Computed values

When tricarbonyl(trimethylenemethane)ruthenium adsorbed on a full inhibitor layer of (dimethylamino)trimethylsilane (bound by SiMe3(NMe2) + H* → SiC3H9* + C2H7N; 2.8 per nm²) on a-SiO₂ with a surface OH coverage of 4.1 per nm² (slab cell with a surface area of 1.45 nm²) is calculated with r2SCAN+rVV10 (remark: one patch of a glass that a learned potential made; the slab has a lower form), the shortest distance from the molecule's O to the surface's Si is 3.42 Å, the height of the precursor's Ru above the undisturbed layer's top heavy atom is 1.5 Å and the net Bader charge of the adsorbed molecule is -0.02 e.

When La5Cu4P4O4Cl2 [I4/mmm] (r2SCAN structure) is calculated with PBEsol + Boltzmann transport with a constant relaxation time (remark: the same calculation in r2SCAN missed its lab check on Hall coefficients for a constant mean free path; a component's sign depends on the scattering that is assumed; may not be converged; so anisotropic that a polycrystal's value can lie far from the mean; numerically unsure, as it hardly conducts in one direction), the ordinary weak-field Hall coefficient at 295 K (negative if electron-like) (field along a) is 69.6 ×10⁻¹⁰ m³/C, the ordinary weak-field Hall coefficient at 295 K (negative if electron-like) (field along c) is -2.31 ×10⁻¹⁰ m³/C and the ordinary weak-field Hall coefficient at 295 K (negative if electron-like) (averaged over directions) is 45.6 ×10⁻¹⁰ m³/C.